crystal	symmetry	case	theory	remark	result
BiAs3S6	P2_1/m, #11	-	r2SCAN+D3(BJ)	-	V/N 22.6 Å^3/atom
Ta2BP	P63/mmc	neutral P vacancy, 32-atom cell	DFT-HSE06	-	electronic DOS in a window of about ±0.4 eV centered on the Fermi energy 0.225 states/eV per atom
gamma′-Co4N	-	point defect P_N, 1-in-8 replacement	DFT-r2SCAN	-	electronic DOS in a window of about ±0.4 eV centered on the Fermi energy 0.852 states/eV per atom; near-EF spin polarization -69.10 %; net μ_spin per cell 50.26 μ_B; maximum atom-resolved spin moment 2.151 μ_B
Ga3Al5P4As4	R3m	neutral P vacancy (site 3 of 4), 48-atom cell	DFT-HSE06	doubtful	net μ_spin per cell 0.500 μ_B; maximum atom-resolved spin moment 0.068 μ_B
Ga4N3P	Pm, #6	point defect C_N (site 3 of 3), 1-in-12 replacement	DFT-HSE06	doubtful: it includes the strain energy of another functional's geometry	ΔE_sub 2.15 eV
cubic perovskite BaFeO3	-	point defect Al_Fe, 1-in-7 replacement	DFT-PBEsol	-	electronic DOS in a window of about ±0.4 eV centered on the Fermi energy 0.218 states/eV per atom; near-EF spin polarization -14.45 %; net μ_spin per cell 21.8 μ_B; maximum atom-resolved spin moment 2.765 μ_B
Ta10W8CoRu intermetallic	I4/mmm, #139	-	r2SCAN+rVV10	-	formation energy -0.13 eV/atom
sodium gallium germanide (Na5GaGe2)	P2_1/m, #11	(001) surface plane, thickness t = 8.1 Å	DFT-HSE06	doubtful: it includes the strain energy of another functional's geometry	γ_surf 0.27 J m-2